- full-Heusler Ru2TiSn: HSE lattice constant a 6.224 Å